Calculated properties

TiV3O6 (R3); DFT (PBEsol) (remark: doubtful); energy of mixing from V2O3 and Ti2O3 in the R-3c structure 7.484 meV/atom